Computed values

Formula	Space group	System	Theory	Remark	Result
MgO	Fm-3m	F on O's site, charge +1	r2SCAN meta-GGA	such values missed their lab check	initial-state O 1s binding-energy shift from the perfect crystal (mean over 9 atoms 2.9 Å from the defect's centre) 0.49 eV
monoclinic ZrO2	P21/c	Cl on O's site next to interstitial F, charge 0, on the O site with 3 Zr at 2.05 to 2.16 Å	r2SCAN meta-GGA	such values missed their lab check	initial-state O 1s binding-energy shift from the perfect crystal (one atom 2.4 Å from the defect's centre) 0.00 eV; initial-state O 1s binding-energy shift from the perfect crystal (one atom 2.7 Å from the defect's centre) 0.16 eV; initial-state O 1s binding-energy shift from the perfect crystal (one atom 2.8 Å from the defect's centre) 0.06 eV; initial-state O 1s binding-energy shift from the perfect crystal (one atom 3.0 Å from the defect's centre) -0.21 eV; initial-state O 1s binding-energy shift from the perfect crystal (one atom 3.1 Å from the defect's centre, the lower in value of 2 sorts there) -0.15 eV; initial-state O 1s binding-energy shift from the perfect crystal (one atom 3.1 Å from the defect's centre, the higher in value of 2 sorts there) -0.09 eV